DFT results

r²SCAN gives the (2 0 1) facet of titanium beryllium silicide (Ti2BeSi2) in P4/mbm an adsorption energy of whole H2O in r2SCAN of -0.96 eV.
HSE predicts that CaCu16Cd7Si8S32 in Cm has a formation energy of -0.70 eV/atom.
r2SCAN+rVV10 predicts that TlAg2AlTe4 in I-4 has a formation energy of -0.26 eV/atom.
r²SCAN gives Fe2Co3Si in P-3m1 a shear modulus of 122 GPa and a Young's modulus of 307 GPa.